At the vdW-DF-cx level, orthorhombic intermetallic TaMoRh<sub>8</sub> [Cmmm] shows a V/N of 14.2 Å^3/atom.

According to DFT-PBEsol, orthorhombic intermetallic MgScPt [Pnma] has a V/N of 18.6 Å^3/atom.

According to DFT (r2SCAN), monoclinic Zr<sub>8</sub>C<sub>2</sub>SO [C2/m] has a V/N of 17.8 Å^3/atom.

According to rev-vdW-DF2, monoclinic ordered W<sub>0.5</sub>Mo<sub>0.5</sub>S<sub>0.25</sub>Te<sub>1.75</sub> [Cm] has a V/N of 24.8 Å^3/atom.

According to GFN1-xTB (tight binding), triclinic NbWS<sub>3</sub>Se [P1] has a V/N of 16.7 Å^3/atom.

According to DFT-PBEsol, ZrNiCuAl [P-6m2] has a V/N of 14.6 Å^3/atom.

According to DFT-PBEsol, orthorhombic intermetallic LaYPd<sub>2</sub>In<sub>4</sub> [Amm2] has a V/N of 22.2 Å^3/atom.

At the DFT (r2SCAN) level, NaP3O8 [C2/m] shows a V/N of 10.9 Å^3/atom.